Computed values

## Ge3 Pt1 Sr1 (space group I4mm), at a pressure of 5 GPa
rev-vdW-DF2 results
density of states within about 0.2 eV of the Fermi energy: 0.318 states/eV per atom

## Mn3 Nb2 Si1 (space group R-3m)
BLYP results
density of states within about 0.2 eV of the Fermi energy: 0.991 states/eV per atom
degree of spin polarisation around E_F: 54.05 %
maximum atom-resolved spin moment: 1.206 μ_B

## Al1 Ni6 Zr1 (space group P4/mmm), at a pressure of 16 GPa
TM results
density of states within about 0.2 eV of the Fermi energy: 0.665 states/eV per atom

## Ni2 Pd1 Zn1 (space group P4/mmm)
DFT (r2SCAN) results
density of states within about 0.2 eV of the Fermi energy: 0.672 states/eV per atom
degree of spin polarisation around E_F: -62.90 %
maximum atom-resolved spin moment: 0.675 μ_B

## Ag1 Co2 Ni3 (space group P4/mmm), under biaxial strain of -0.75% in the (001) plane
MGGAC results
density of states within about 0.2 eV of the Fermi energy: 0.849 states/eV per atom
degree of spin polarisation around E_F: -68.38 %
maximum atom-resolved spin moment: 2.023 μ_B

## As2 Au1 Ge1 (space group C2/m), +1.5% biaxial (010) strain at constant perpendicular cell length
DFT-PBEsol results
density of states within about 0.2 eV of the Fermi energy: 0.351 states/eV per atom
mean Fermi velocity ⟨v_F⟩: 8.790 10⁵ m/s
strain energy per atom: 5.235 meV/atom
half-trace of the in-plane stress tensor (compression negative): 2.701 GPa

## In1 La1 Si1 Sn1 (space group Pmmm)
DFT (r2SCAN) results
density of states within about 0.2 eV of the Fermi energy: 0.479 states/eV per atom
mean Fermi velocity ⟨v_F⟩: 7.462 10⁵ m/s
polarization-averaged intraband plasma energy: 6.868 eV
ρ × λ (directional average): 10.64 10⁻¹⁶ Ω m²

## Ag1 Cu2 Sb1 Te4 (space group I-42m), under biaxial strain of -1.5% in the (110) plane
PBEsol+D3 results
density of states within about 0.2 eV of the Fermi energy: 0.262 states/eV per atom